crystal; symmetry; system; theory; remark; result
LaO3Sc; P3m1, trigonal; -; GGA-PBE; -; hole effective mass mh* harmonically averaged over directions 1.929 m0
MoS2Se2W; P-6m2, hexagonal; -; GGA-PBE; -; hole effective mass mh* harmonically averaged over directions 0.730 m0
CaO4Zn3; I-42m, tetragonal; uniaxial strain ε = -0.5% along [100]; GGA-PBEsol; -; "hole effective mass mh* harmonically averaged over directions 1.082 m0; strain energy 0.053 meV/atom; uniaxial stress (tension positive) -0.229 GPa"
ordered InSe0.5S0.5; P-6m2, hexagonal; -; PBE+D3(BJ); -; "hole effective mass mh* harmonically averaged over directions 0.180 m0; Hill shear modulus 15.50 GPa; VRH Young's modulus 39.58 GPa; elastic constant C11 69.20 GPa; elastic constant C12 23.35 GPa"
Ge3SSeTe; P3m1, trigonal; -; GGA-PBEsol; doubtful; hole effective mass mh* harmonically averaged over directions 0.128 m0
Ga3InSSe3; P3m1, trigonal; -; PBE+D3(BJ); -; hole effective mass mh* harmonically averaged over directions 0.235 m0
Al2GaInO6; Cm, monoclinic; +1% axial strain along [100] at fixed cross-section; GGA-PBE; doubtful; hole effective mass mh* harmonically averaged over directions 3.903 m0
beta-Cu2HgI4; -; -; r2SCAN meta-GGA; -; hole effective mass mh* harmonically averaged over directions 0.524 m0
α-HgS; -; -2% isotropic strain within the (0001) plane; PBE+D3(BJ); -; "hole effective mass mh* harmonically averaged over directions 1.318 m0; strain energy 2.513 meV/atom; mean biaxial stress (tension positive) -0.849 GPa"
ordered Sn0.125Si0.875C; P3m1, trigonal; -1.2% isotropic strain within the (0001) plane; GFN1-xTB (tight binding); -; "hole effective mass mh* harmonically averaged over directions 1.226 m0; strain energy 5.216 meV/atom; mean biaxial stress (tension positive) -6.164 GPa"
FeInO3; R-3, rhombohedral; -; GGA-PBE; -; "hole effective mass mh* harmonically averaged over directions 1.933 m0; largest local magnetic moment (spin contribution) 3.684 μ_B"
ordered Mg0.5Zn0.5O; Cm, monoclinic; uniaxial strain ε = -1.5% along [100]; GGA-PBE; -; "hole effective mass mh* harmonically averaged over directions 0.862 m0; strain energy 1.141 meV/atom; uniaxial stress (tension positive) -1.758 GPa"
Cd4HfSnO8; P2/m; -; GGA-PBEsol; doubtful; hole effective mass mh* harmonically averaged over directions 1.819 m0
HfSn3O8; P-42m; at 2 GPa; SCAN; -; hole effective mass mh* harmonically averaged over directions 1.298 m0
ordered In0.5Ga1.5O3; Cm, monoclinic; at 4.5 gigapascals; DFT-LDA; doubtful; hole effective mass mh* harmonically averaged over directions 0.841 m0
MgCd3Zn4O8; Pm; +0.75% uniaxial strain along [001]; GGA-PBE; -; hole effective mass mh* harmonically averaged over directions 0.343 m0